HSE03 gives the tetragonal AgIn8(101) surface (space group #139) (film thickness 8.2 Å) (remark: doubtful: the cells may differ in a second way, such as a distortion that only some of them made, so their differences needn't come from the stated change) a work function of 3.8 eV.